DFT results

| formula | symmetry | functional | remark | formation energy per atom [eV/atom] |
|---|---|---|---|---|
| Ta4IrRhCo2 | Amm2 | MACE-MPA-0 (machine-learned potential) | - | -0.29 |
| CI2OS | P21/c | rMS-RPBEl | doubtful: it includes the strain energy of another functional's geometry | -0.09 |